DFT results

r2SCAN+U gives FeTiF7 (Imma) a degree of spin polarisation of a current flowing in the best direction of 0.0 %, a largest altermagnetic band splitting of 0.00 eV, a mean altermagnetic band splitting of 0.000 eV and a stabilization energy of the best altermagnetic state over the best non-altermagnetic state of -1.2 meV per magnetic atom.